DFT results

HSE06 predicts that an N(Si)2 dangling-bond defect near the interfaces of Si3N4 with the polar faces of GaN (N-face (000-1) GaN/a-Si3N4 interface 2, 3.4 Å into the Si3N4) (remark: one site in one model; shallow levels aren't counted; the defect moves or rebonds away from this site) has a stable charge with the Fermi level at the VBM of GaN of 1 e and a stable charge with the Fermi level at the CBM of GaN of -1 e.